1. Fe7Ni (C2/m), +1.6% uniaxial strain along [100]: PBE total magnetic moment per atom 2.24 μ_B/atom
2. CuCoMn3O6 (R-3c): PBE+U total magnetic moment per atom 1.18 μ_B/atom
3. ZrCrN2 (P4/mmm): r²SCAN total magnetic moment per atom 0.77 μ_B/atom
4. RuFeBr6, two-dimensional (2D) nanosheet: PBEsol (remark: doubtful) total magnetic moment per atom 0.47 μ_B/atom
5. Mn2SSe (P3m1): PW91 (remark: not the ground state) total magnetic moment per atom 2.47 μ_B/atom
6. EuSrSeTe (R3m), uniaxial strain ε = -3% along [0001]: PBE total magnetic moment per atom 1.75 μ_B/atom
7. MoVS4 (P-6m2), -3.6% (0001) biaxial strain: r²SCAN total magnetic moment per atom 0.15 μ_B/atom
8. CoPd3Ni2 (Amm2), +3% (001) biaxial strain: PBEsol total magnetic moment per atom 0.73 μ_B/atom